{"formula": "VCrAsO6", "sg": "P4_2nm", "xc": "r2SCAN+U shifted to the HSE06 gap", "RI (long-wavelength limit)": 2.35, "high-frequency dielectric constant": 5.54, "index of refraction n for 589 nm light": 2.51, "double refraction at long wavelengths": 0.112, "birefringence (λ = 589 nm)": 0.073, "photon energy at which the direct absorption coefficient reaches 1 μm⁻¹ [eV]": 2.55}